{"compound": "cubic Pd16Se7(111) surface", "space_group": "I-43m", "method": "r2SCAN", "surface energy per unit area [J m-2]": 0.85}
{"compound": "tetragonal AuAlSnTe4", "space_group": "I-4", "method": "HSE06+D3", "volume [Å^3/atom]": 30.7}
{"compound": "hexagonal ScPtIn", "space_group": "P-62m", "method": "r2SCAN", "formation energy [eV atom⁻¹]": -1.03}
{"compound": "monoclinic Cs4KNiO4", "space_group": "P21/c", "method": "r²SCAN+U", "formation energy [eV atom⁻¹]": -1.24}
{"compound": "tetragonal ZnBeO2", "space_group": "I-42d", "system": "temperature: 300", "method": "r2SCAN", "κL along c at 300 K (r2SCAN-BTE) [W/m-K]": 23.48}
{"compound": "rhombohedral CaMg(O2)2", "space_group": "R-3", "method": "r²SCAN+rVV10", "formation energy [eV atom⁻¹]": -1.99}
{"compound": "hexagonal Sc3B4O", "space_group": "P63/mmc", "method": "phonons alone in r²SCAN, at 300 K", "electron λ_mfp (300 K, r2SCAN, any SOC correction applied) [nm]": 10.9, "electron-phonon resistivity ρe-ph at T = 300 K [μΩ cm]": 19.80}
{"compound": "rhombohedral MgHgTe2", "space_group": "R3m", "method": "r²SCAN+rVV10", "mass per unit volume [g/cc]": 5.86, "E_compound − E_competing phases [meV/atom]": 11, "atomization energy per atom [eV atom⁻¹]": 2.48}